Computed values

crystal; space group; case; functional; remark; result
TS3 structure for aqueous F⁻ cleavage of the Si-O bond of the SiO₂ cluster model SiF₃-OSi(OH)₃; -; "6 further explicit waters, etchant at 1 mol/L, associative path; at this point: H transfer"; B3LYP-D4/C-PCM; -; "Si-O bond distance (bond to the leaving group) 1.735 Å; imaginary frequency (absolute value) 330 cm^-1"
alpha-quartz silicon dioxide; P3₂21, trigonal; pair made of a C atom occupying an O lattice site and Cu at an interstitial site (C_O–Cuᵢ), overall spin moment 1 μB when the defect charge is 0, 0 μB when it is -1, metastable arrangement when it is -1; HSE06 hybrid DFT; such values missed their lab check; "emission FWHM at 0 K for electron capture in charge state 0 0.59 eV; luminescence band width at 0 K for capture of a hole by the defect with charge -1 0.61 eV"
In₂O₃ (amorphous); -; "O atom (bonded to 3 In; 2.71 Å from the defect) at an O vacancy (charge 0; the missing O was bonded to 4 In; nearest metals In at 2.0 Å, In at 2.2 Å, In at 2.5 Å, In at 2.5 Å and In at 3.4 Å)"; HSE06 on r²SCAN geometries; "such values missed their lab check; a learned potential made the glass; it may ionize in a larger cell"; ¹⁷O quadrupole coupling constant (C_Q) 4.82 MHz
diamond cubic Si; Fd-3m; Al on Si's site next to Sn on Si's site, net spin 1 μB at charge 0 and 0 μB at charge -1; HISS; "the pair isn't bound at some charges; from an extrapolated curve; such barriers missed their lab check, and real ones can be far lower"; "classical barrier for electron capture at charge state 0 (configuration-coordinate diagram) 0.92 eV; classical barrier to hole trapping by the defect in charge state -1, from configuration-coordinate curves 0.06 eV"
the aqueous cleavage of the Si-Ge bond of Si(OH)2F-GeH3 (a cluster model of SiGe) by water; -; 3 further explicit waters, in pure water, associative path; PBE0-D3(BJ)/SMD//B3LYP-D4; "this method missed its lab check; ωB97M-V's barriers for Ge and SiGe are far above those from measured etch rates"; "effective activation Gibbs energy at 25 °C (maximum rise above the lowest preceding minimum, reactants included) 68.4 kJ mol⁻¹; log10(k_Eyring/s⁻¹) per bond at 25 °C in pure water 0.8"
the aqueous cleavage of the Si-O bond of Si(GeH3)3-OH (a cluster model of SiGe) by acid hydrolysis with H3O⁺; -; 3 further explicit waters, etchant at 1 mol/L, associative path; ωB97M-V/SMD//B3LYP-D4; "this method missed its lab check; the change with temperature is unreliable; probably too high, as the hydronium must stay beside the bond"; "effective activation Gibbs energy at 80 °C (maximum rise above the lowest preceding minimum, reactants included) 71.9 kJ mol⁻¹; log10(k_Eyring/s⁻¹) per bond at 80 °C with 1 mol/L etchant 2.2; effective activation Gibbs energy at 160 °C (maximum rise above the lowest preceding minimum, reactants included) 86.3 kJ mol⁻¹; log10(k_Eyring/s⁻¹) per bond at 160 °C with 1 mol/L etchant 2.6"
gas-phase reaction Hf(NiPr2)(OMe)3 → Hf(OMe)3 + NiPr2; -; -; a collision-limit estimate on PBE0-D3(BJ); not checked against measurements; "upper-bound log10 k(p→∞) at 200 °C, with k in s⁻¹ -18.8; upper-bound log10 k(p→∞) at 300 °C, with k in s⁻¹ -11.8; upper-bound log10 k(p→∞) at 400 °C, with k in s⁻¹ -7.0"
a free-standing (110) film of 6 cation layers cut from tetragonal (P42/nmc) ZrO2; -; indexed on a 3.6 × 3.6 × 5.2 Å cell, with 1 × (3 O replaced by 2 N) on each face per 26 Å² cell; r²SCAN+rVV10; "the same calculation in HSE06 missed its lab check; it may have no barrier to the lower form; only metastable; the k-mesh can miss a band edge"; ionisation potential from the bulk valence band maximum averaged over the two faces 8.29 eV
TiN(100) surface with one top-plane N atom replaced by Hf; -; structural relaxation displaces hafnium from the site; rev-vdW-DF2; "this method missed its lab check on pure metals; metastable, as the impurity lies lower away from the site"; "replacement energy of N by Hf, with solid Hf as the Hf source and gaseous NH₃ minus 3/2 H₂ as the N reservoir 5.24 eV; segregation energy ΔE_seg referenced to a like site 4.3 Å beneath the surface (negative values favour this site) -6.05 eV"
α-aluminium oxide; -; pair made of a La atom occupying an Al lattice site and a Zn atom occupying an Al lattice site (La_Al–Zn_Al), defect charge 0, electron spin 1/2, point symmetry ~C1; r²SCAN on HSE06 geometries; -; "integrated spin density summed over all Al sites -0.01 electrons; integrated spin density summed over all La sites 0.03 electrons; integrated spin density summed over all O sites 0.97 electrons; integrated spin density summed over all Zn sites 0.01 electrons"
amorphous Ga-Zn-O with Ga:Zn = 5:1; -; Ga atom (bonded to 4 O at 1.80 to 1.89 Å) (the 2nd highest in coupling of 3 such), defect-free quenched configuration #5; HSE06 on r²SCAN geometries; "such values missed their lab check; a learned potential made the glass; the sign means little, as η is near 1"; C_Q(⁷¹Ga) -18.1 MHz
InP (indium(III) phosphide); -; Tiᵢ diffusion, path: the lowest for long-range travel, charge +4; GGA-PBEsol; the same calculation in r2SCAN missed its lab check; "activation volume for migration (positive when the barrier increases with pressure) 3.8 Å³; strain derivative of the migration barrier for biaxial strain in the (001) plane (tensile positive) -14 meV/%; lower limit over orientations of the slope of hopping barrier versus tensile strain, uniaxial loading along [110] -16 meV/%; highest change in migration barrier per unit tensile strain over all orientations, uniaxial stress along [110] 3 meV/%"